Simulation summary

crystal; space group; system; theory; remark; result
ordered Si0.875Ge0.125; #215; -; DFT (PBEsol); -; atomic volume 20.4 Å³/atom
N6Nb4TiZr; #5; P = 9 GPa; DFT (r2SCAN); -; calculated band gap 0.00 eV
O6PbRu2Sn; #123; -; BLYP; doubtful; "electronic density of states at the Fermi level N(EF) 0.445 states/eV per atom; maximum spin magnetic moment on a single atom 1.172 μ_B"
AsLi2O6Ta; #148; -; DFT (PBE); -; calculated lowest direct band-gap energy E_dir 3.118 eV